Calculated properties

An O atom (neighbours Ga at 1.92 Å (which has 5 O), In at 2.08 Å (6 O), In at 2.11 Å (6 O)) in amorphous In-Ga-Zn oxide (In:Ga:Zn = 2:1:1) (defect-free, quenched sample 4, 1 eV broadening, energy scale calibrated to ZnO's measured peak) was studied in r²SCAN with half a core hole (remark: such values missed their lab check; a learned potential made the glass), where its oxygen K-edge photoabsorption onset (defined by σ reaching 0.25 Mb) equals 531.28 eV, its spectral centroid Ec of the oxygen K-edge absorption in the range 528 to 548 eV equals 538.95 eV, its position of the 1st of 4 absorption peaks at the O K edge equals 533.2 eV, its hν at the 2nd of 4 O K-edge absorption maxima equals 534.5 eV, its energy of the 3rd of 4 absorption maxima at the oxygen K edge equals 540.1 eV and its O K-edge XAS peak position (4th of 4 peaks) equals 544.5 eV.
Within PBE0-D3(BJ)//ωB97X-D3(BJ), the gas-phase DI channel e⁻ + SiOI → 2e⁻ + SiO⁺ + I (remark: not checked against measurements) is found to have a 0 K thermochemical threshold energy of 12.22 eV.
Within r²SCAN on r²SCAN+rVV10 geometries, one CO2 molecule in compacted amorphous SiO2 (one supercell's bottleneck, ring window of 10 Si + 10 O atoms, centered 1.97 Å from the nearest atom of the guest-free host, minimum contact distance d(O–O) = 2.47 Å) (remark: not checked against measurements; the glass is a bond-switching model) is found to have an activation energy of permeability (peak of the lowest-barrier path across the glass, gas-phase reference) of 2.16 eV and a diffusion barrier (highest point on the lowest-barrier path through the glass, relative to the lowest-energy site) of 2.09 eV.
aqueous-phase Ge–H bond breaking by the OH⁻ ion in GeH(GeH3)F-H (a molecular model of germanium) (3 extra explicit H2O, [etchant] = 1 M, associative pathway) was studied in ωB97M-V/C-PCM//B3LYP-D4 (remark: this method missed its lab check; rough, as its top isn't a saddle; ωB97M-V's barriers for Ge and SiGe are far above those from measured etch rates), where its Gibbs free energy barrier at 25 °C (largest rise from the reactants or any preceding minimum) equals 99.4 kJ/mol and its lg(k/s⁻¹) per bond from Eyring theory at 25 °C and c(etchant) = 1 mol/L equals -4.6.
the reaction IrCp(CO)2(g) → Ir(s) + 19/4 C(s) + CO2(g) + 5/4 CH4(g) was studied in optB88-vdW//rev-vdW-DF2 (remark: this method missed its lab check, putting depositions too far uphill), where its electronic energy of reaction equals -3.68 eV, its ΔrG at 200 °C, pi = 1 bar for every gas equals -4.13 eV, its ΔrG at 300 °C, pi = 1 bar for every gas equals -4.22 eV and its ΔrG at 400 °C, pi = 1 bar for every gas equals -4.31 eV.
Within optB88-vdW//rev-vdW-DF2, the surface reaction CH2CHCHCHO(ads) + O(ads) → CH2CHCHCO(ads) + OH(ads) on Rh(111) (remark: the same calculation in rev-vdW-DF2 missed its lab check) is found to have a barrier height from the separately adsorbed reactants of 1.41 eV.
Within ωB97M-V//ωB97X-D3(BJ), the gas-phase ion-pair formation e⁻ + HfF4(thf) → HfF3(thf)⁺ + F⁻ + e⁻ (thf: tetrahydrofuran) (remark: not checked against measurements) is found to have a 0 K thermochemical threshold energy of 9.02 eV.
Within RPBE//rev-vdW-DF2, *SiH2CH3 → *CH3 + *SiH2 on the Si-terminated (112) facet of tetragonal-phase MoSi2 (remark: only an estimate, as no saddle converged) is found to have a barrier height from the adsorbed reactant to the transition state of 1.15 eV.
O hopping between interstitial positions in orthorhombic IrSi (iridium monosilicide) (space group Pnma, orthorhombic) (direction of maximum diffusivity [010], in O2 at 1 bar, extrapolated from infinite dilution, compound phases not considered) was studied in PBEsol + harmonic transition-state theory on rescaled r²SCAN geometries and vibrations (remark: not checked against measurements; one hop wasn't confirmed by a DFT saddle, so a barrier may be higher), where its base-10 logarithm of the permeability in atoms per meter per second at 100 °C equals 13.2, its base-10 logarithm of the permeability in atoms per meter per second at 400 °C equals 15.0 and its base-10 logarithm of the permeability in atoms per meter per second at 800 °C equals 15.8.
SiF4 adsorbed on Ru(0001) was studied in optB88-vdW//rev-vdW-DF2 (remark: the same calculation in rev-vdW-DF2 missed its lab check on binding energies), where its ΔG of adsorption at 200 °C and a pressure of 10 Pa, harmonic adsorbate model equals 0.77 eV, its ΔG of adsorption at 300 °C and a pressure of 10 Pa, harmonic adsorbate model equals 0.98 eV and its ΔG of adsorption at 400 °C and a pressure of 10 Pa, harmonic adsorbate model equals 1.19 eV.
CCH2CH2CCCHCHC(a) → CCH2CH2C(a) + CCHCHC(a) on the iridium (111) surface was studied in harmonic transition-state theory on rev-vdW-DF2 (remark: this method missed its lab check on barriers), where its lg(k_fwd/s⁻¹) at 200 °C equals -2.4, its lg(k_fwd/s⁻¹) at 300 °C equals 0.3, its lg(k_fwd/s⁻¹) at 400 °C equals 2.3 and its log10 of the reverse rate constant in s⁻¹ at 300 °C, per site at unit coverages equals -3.2.
interstitial H in non-crystalline In-Ga oxide of metal ratio In:Ga = 1:2 (mean over 9 sites with 1 In + 1 Ga around the site, Fermi level at the conduction band minimum, against ½H2) was studied in HSE06 hybrid DFT (remark: a learned potential made the glass; not checked against measurements), where its formation energy in charge state -1 (hydride configurations only for charge -1) equals 0.98 eV.